Simulation summary

Fe4TaSc (F-43m), Hf dopant on a Ta site (Hf_Ta), 1 in every 4 substituted by HISS (remark: doubtful) → net μ_spin per cell 31 μB
sodium aurate (Cmcm), Mg dopant on an Au site (Mg_Au), 1 in every 8 substituted by PBEsol → net μ_spin per cell 0.926 μB, maximum local spin moment 0.075 μB
Sn6SiO8 (I-4m2), Li substituting for Sn, 1 in 12 by optB88-vdW (remark: doubtful) → net μ_spin per cell 0.387 μB, maximum local spin moment 0.048 μB
PbCa2SrTe4 (P2/m), Bi dopant on a Te site (Bi_Te) (next to 3 Ca, 1 Pb and 2 Sr), 1 in every 16 substituted by HSE06 → net μ_spin per cell 1 μB
HgCd2MgS4 (I-42m), Ag dopant on a Mg site (Ag_Mg), 1 in every 4 substituted by r²SCAN+D3(BJ)-ATM (remark: doubtful) → net μ_spin per cell 0.333 μB, maximum local spin moment 0.065 μB
AgRb2Cl7 (C2/m), neutral vacancy on the Cl sublattice (V_Cl) (next to 2 Cl), 40-site supercell by r²SCAN+rVV10 → net μ_spin per cell 1 μB, maximum local spin moment 0.451 μB
CuAuK4As2 (C2/m), Sr dopant on a K site (Sr_K), 1 in every 16 substituted by PBEsol (remark: doubtful) → net μ_spin per cell 0.242 μB, maximum local spin moment 0.015 μB
HfAt4 (P-1), neutral vacancy on the At sublattice (V_At) (2-fold site), 30-site supercell by PBEsol → net μ_spin per cell 1 μB, maximum local spin moment 0.508 μB
eulytine (bismuth orthosilicate), Hf dopant on a Bi site (Hf_Bi), 1 in every 8 substituted by PBEsol → net μ_spin per cell 1 μB, maximum local spin moment 0.056 μB
In2Ga3AsSb4 (Cm), neutral Ga vacancy (site 3 of 3), 30-atom cell by r2SCAN (remark: doubtful: the moment doesn't fit the electron count, so bands are partly filled on this k-mesh) → net μ_spin per cell 0.558 μB, maximum local spin moment 0.077 μB
KTaO3 (R-3), neutral K vacancy, 40-atom cell by N12 → net μ_spin per cell 0.958 μB, maximum local spin moment 0.079 μB
NbK7As4 (Pmn2_1), neutral vacancy on the K sublattice (V_K) (11-fold site), 24-site supercell by r2SCAN → net μ_spin per cell 1 μB, maximum local spin moment 0.108 μB